Crystal	System	Method	Remark	Al-F bond distance [angstrom]	Minimum Al–N bond length [angstrom]	Longest Al-N bond distance [angstrom]
AlN(0001) surface with three F atoms per four surface Al atoms	surface Al atom (bonded to F and 3 N; 1.7 Å below the adsorbate-free surface's top heavy atom) beside reacted SiMe3Cl (split into C3H9Si (on F) and Cl (on Al)), θ = 1.00 nm⁻²	r2SCAN+rVV10	the slab has an unscreened polarization field; other products may be lower	1.65	1.90	1.93